Computed values

formula & symmetry & system & functional & remark & result \\
\hline
Ti3InAl2 & P4/mmm & Mo substituting for Ti (next to 8 Al and 4 Ti), 1 in 12 & DFT-r2SCAN & - & near-Fermi-level density of states (DOS, window half-width ≈ 0.4 eV) 0.716 states/eV per atom \\
B4 MgS & - & (11-20) facet, slab thickness = 10.1 Å & DFT (LDA) & doubtful: it includes the strain energy of another functional's geometry & surface energy σ 0.74 J/m2 \\
CoPdNiSi6 & P3m1 & neutral Pd-on-Co antisite, 36-atom cell & vdW-DF2 & - & near-Fermi-level density of states (DOS, window half-width ≈ 0.4 eV) 0.240 states/eV per atom \\
Cu4PtPd3 & Im-3m, no. 229 & - & DFT-PBEsol & - & polycrystalline shear modulus in the Voigt-Reuss-Hill approximation 49.95 GPa; Young's modulus (Voigt–Reuss–Hill average) 138.1 GPa; highest Γ-point phonon frequency of the simulation cell 245.7 1/cm; PdCu–PtCu mixing energy (Pm-3m endmembers as reference) -8.366 meV atom⁻¹; ν (Hill average) 0.382 \\
Pt3Se4Te2 & R3, no. 146 & antimony on the tellurium site (SbTe) (site 2 of 2), substituted fraction x = 1/8 & MACE-MPA-0 (machine-learned potential) & doubtful: it includes the strain energy of another functional's geometry & ΔE_sub 0.26 eV \\
Ta2ZrN4 & Cmcm, no. 63 & arsenic on the nitrogen site (AsN) (next to 4 Ta), 4.17% As doping & DFT-r2SCAN & - & length of lattice vector a 3.091 Å; b lattice parameter 10.35 Å; lattice parameter c 10.07 Å; mean dopant–neighbour distance over the 4 closest atoms 2.450 Å; relative change in volume per atom 2.832 % \\
Al3Ga3InAs7 & R3m, no. 160 & neutral arsenic-on-aluminum antisite (AsAl) (site 3 of 3), periodic cell with 42 atoms & DFT-HSE06 & - & computed largest spacing between adjacent energy levels near the Fermi level 0.462 eV; computed HOMO-LUMO gap 0.462 eV; net magnetic moment of the simulation cell (spin only) 0.000 μ_B; highest spin magnetic moment among all atomic sites 0.000 μ_B \\
CdZnPd2Pt2Sc2 & P-4m2, no. 115 & - & DFT-r2SCAN & - & length of lattice vector a 4.207 Å; lattice parameter c 7.417 Å; density 11.01 g/cm³; average nearest-neighbour interatomic distance 2.777 Å; Pt–neighbour distance averaged over the 12 closest atoms 2.862 Å \\
Ca2NH & Fd-3m, no. 227 & neutral calcium vacancy (VCa), periodic cell with 32 atoms & DFT-r2SCAN & - & computed largest spacing between adjacent energy levels near the Fermi level 1.162 eV; computed HOMO-LUMO gap 0.392 eV \\
Th2S2SeH2 & R-3m, no. 166 & - & TASK & doubtful & mh* (harmonic average over directions) 1.732 m_0 \\
V4MgO10 & P-1, no. 2 & tungsten on the vanadium site (W_{V}) (4-fold site), substituted fraction x = 1/8 & r²SCAN0 & - & computed HOMO-LUMO gap 3.210 eV; net magnetic moment of the simulation cell (spin only) 5 μ_B; highest spin magnetic moment among all atomic sites 1.582 μ_B \\
HfTi2V2N5 & I4/mmm & - & r²SCAN+SOC & - & computed band gap Eg 0.00 eV \\
ZrTh3N4I4 & I4mm, no. 107 & - & rev-vdW-DF2 & - & average volume per atom 25.1 Å3/atom \\
Mo4S7Te & Cm, no. 8 & neutral sulfur vacancy (VS) (site 6 of 7), relative to the pure elements, supercell of 24 atoms & HSE06+D3(BJ) & doubtful: it includes the strain energy of another functional's geometry & formation enthalpy 3.69 eV \\
MnNb3S6 & P6322, no. 182 & - & DFT-PBEsol & - & near-Fermi-level density of states (DOS, window half-width ≈ 0.4 eV) 0.363 states/eV per atom; electron spin polarization in an energy window around EF 52.23 %; highest spin magnetic moment among all atomic sites 3.545 μ_B \\
AuCs5P2 & R-3m, no. 166 & - & DFT-r2SCAN & - & mh* (harmonic average over directions) 0.756 m_0; polycrystalline shear modulus in the Voigt-Reuss-Hill approximation 6.61 GPa; Young's modulus (Voigt–Reuss–Hill average) 17.74 GPa; c11 31.39 GPa; c12 16.51 GPa; c13 6.99 GPa \\